Calculated properties

We ran r2SCAN on wurtzite ZnSe (space group P63mc) and found that its bandgap temperature coefficient dE_g/dT at 300 K is -0.48 meV/K, its zero-point renormalization of the band gap is -79 meV, its band gap renormalization at 300 K is -182 meV, its band gap shift ΔE_g at 300 K relative to 0 K is -103 meV and its average electronic contribution to the dielectric constant is 6.30. Experiment gives ZnSe (F-43m) an electronic permittivity of 5.7.

We ran r2SCAN on zinc-blende MgSe and found that its (∂E_g/∂T)_V at 300 K is -0.93 meV/K, its fixed-lattice el-ph contribution to ΔE_g(ZPR) is -169 meV and its constant-volume vibrational band-gap renormalisation at 300 K is -370 meV.

When ordered Ge0.5Si0.5O2 (space group I-4) is calculated with r2SCAN, the (∂E_g/∂T)_V at 300 K is -1.39 meV/K, the fixed-lattice el-ph contribution to ΔE_g(ZPR) is -826 meV and the constant-volume vibrational band-gap renormalisation at 300 K is -1092 meV.

When wurtzite ZnTe is calculated with r2SCAN, the bandgap temperature coefficient dE_g/dT at 300 K is -0.50 meV/K, the zero-point renormalization of the band gap is -59 meV, the band gap renormalization at 300 K is -175 meV, the band gap shift ΔE_g at 300 K relative to 0 K is -116 meV and the average electronic contribution to the dielectric constant is 7.60. When ZnTe (F-43m) is measured, the electronic permittivity is 7.4.